Simulation summary

trigonal Ca$_2$BiCl in P3m1 by DFT (PBEsol) → theoretical direct gap E$_g$,dir 0.980 eV